{"formula": "Tl3B3S10", "sg": "P-1", "xc": "r2SCAN", "mean Bader basin volume (Tl) [Å³]": 31.6, "mean Bader basin volume (B) [Å³]": 3.5, "mean Bader basin volume (S) [Å³]": 25.4}
{"formula": "WCrMn", "sg": "Imma", "xc": "r2SCAN", "field gradient Vzz (Mn) [×10²¹ V/m²]": -2.01, "field gradient's asymmetry (Mn)": 0.94, "quadrupole coupling size (Mn) [MHz]": 16.0, "highest NQR line (Mn) [MHz]": 4.29}
{"formula": "Sr2CuO4", "sg": "I4/mmm", "xc": "r2SCAN", "electrons per atom (filled shells, Cu 3d)": 8.8, "band centre from the Fermi level (filled shells, Cu 3d) [eV]": -3.85, "electrons per atom (filled shells, O 2p)": 5.1, "band centre from the Fermi level (filled shells, O 2p) [eV]": -1.83}
{"formula": "C24H20N4O4", "sg": "P-1", "xc": "HSE06", "calculated least direct gap [eV]": 3.16, "calculated band gap with spin-orbit coupling [eV]": 3.12}